Crystal; System; Functional; Remark; Hf 4f binding-energy shift from gaseous HfF4 (Fermi-level reference for the solid, vacuum-level reference for the gas) [eV]
TiN(001)/monoclinic HfO2(010)/TiN(001) capacitor with excess oxygen (3.7 atoms/nm²); "Hf atom (bonded to 7 O at 2.00 to 2.29 Å; 5.5 Å into the monoclinic HfO2(010) from the electrode's outer plane) in a stack"; PBEsol ΔSCF on r2SCAN geometries; "atoms' shifts narrowly missed their lab check; one small model of the interface; the oxide's binding energies are probably too high"; -8.46